DFT results

1. low-density a-InGaZnO4 (ρ = 5.53 g/cm³), In atom (neighbours O at 2.12, 2.17, 2.19, 2.24, 2.24 and 2.25 Å; nearest metal In at 3.19 Å; 2.73 Å from the defect) at interstitial H (charge +1; as a hydroxyl; nearest metals In at 2.7 Å, In at 2.7 Å, Ga at 2.9 Å, In at 3.6 Å and Ga at 4.0 Å): r2SCAN (remark: such values missed their lab check, which had only other elements; a learned potential made the glass; the sign means little, as η is near 1) C_Q (e²qQ/h) of ¹¹⁵In -163 MHz, asymmetry parameter η of the electric field gradient tensor 0.92